First-principles data

| Compound | Space group | Method | Shear modulus [GPa] | Young's modulus [GPa] | Poisson ratio | Density [g/cm³] | Hydrostatic bulk modulus [GPa] | Universal anisotropy index | expt. |
|---|---|---|---|---|---|---|---|---|---|
| Mn3Ru3ZnP4 | P-6m2 | r²SCAN | 65.0 | 173 | 0.33 | 7.45 | 165 | 0.25 | - |
| GaIrHf2 | P2_1/m | r²SCAN | 70.4 | 183 | 0.30 | 13.9 | 148 | 1.2 | - |
| ZrPdSi | Pnma | r²SCAN | 97.8 | 247 | 0.26 | 7.61 | 172 | 0.17 | - |
| VGdO3 | Pc | r2SCAN+U | 62.3 | 161 | 0.30 | 7.09 | 132 | 0.42 | VGdO3 (perovskite, Pnma): density 7.41 g/cm³ (from unit-cell volume) |
| NiY6Si2S14 | P3 | r²SCAN | 34.2 | 88.5 | 0.29 | 3.85 | 70.3 | 1.0 | - |
| AuK2CsO2 | Pnma | r²SCAN | 9.5 | 25.7 | 0.35 | 5.12 | 28.6 | 0.87 | - |
| Pd9Pt2Zn | P4/mmm | r²SCAN | 55.7 | 152 | 0.37 | 13.2 | 192 | 1.1 | - |
| Au4PdSr | P-6m2 | r²SCAN | 37.3 | 101 | 0.35 | 13.1 | 109 | 0.14 | - |
| Pd7SbTe2 | I4/mmm | r²SCAN | 22.2 | 62.8 | 0.42 | 10.1 | 125 | 4.3 | - |
| Zn5La | P6/mmm | r²SCAN | 40.1 | 103 | 0.29 | 7.22 | 81.0 | 0.90 | - |
| VNiGe | Pnma | r²SCAN | 86.2 | 218 | 0.27 | 7.66 | 155 | 0.34 | - |
| Tl3PO4 | P6_3 | r²SCAN | 11.0 | 26.1 | 0.19 | 7.34 | 12.6 | 1.0 | - |
| LaB2C2 | I4/mcm | r²SCAN | 117 | 286 | 0.22 | 5.27 | 156 | 0.76 | - |
| LaYPd4Si4 | P4/mmm | r²SCAN | 58.6 | 154 | 0.31 | 7.21 | 134 | 0.24 | - |
| InYb2Ge2 | P4/mbm | r²SCAN | 41.3 | 101 | 0.23 | 8.90 | 62.0 | 0.48 | - |
| InCsI4 | P2_1/c | r2SCAN+rVV10 | 4.4 | 11.7 | 0.31 | 4.56 | 10.3 | 1.5 | - |
| In2SiTe6 | C2/c | r2SCAN+rVV10 | 10.5 | 26.0 | 0.24 | 5.04 | 11.4 | 3.3 | - |
| MoBaO3 | P4/mmm | r2SCAN+U | 97.8 | 248 | 0.27 | 6.89 | 175 | 0.17 | MoBaO3 (cubic perovskite, Pm-3m): shear modulus 94 GPa; MoBaO3 (perovskite type, Pm-3m): density 7.079 g/cm³ (X-ray cell volume) |
| InAu3Mg2La3 | Amm2 | r²SCAN | 23.9 | 64.2 | 0.34 | 8.52 | 67.0 | 0.79 | - |
| AlAgY | Imm2 | r²SCAN | 45.2 | 114 | 0.26 | 5.76 | 80.6 | 0.10 | - |
| NaSr3Be3B3O9F4 | R3m | r²SCAN | 31.8 | 84.5 | 0.33 | 3.52 | 82.5 | 0.95 | - |
| Y8C4O3 | C2/m | r²SCAN | 90.6 | 218 | 0.20 | 5.39 | 122 | 0.02 | - |
| C11H14Ag2I3NS2 | P-1 | r2SCAN+rVV10 | 5.3 | 14.1 | 0.32 | 3.06 | 12.7 | 1.7 | - |
| CaPO3 | P2_1/c | r²SCAN | 20.8 | 51.9 | 0.25 | 2.57 | 29.7 | 2.9 | - |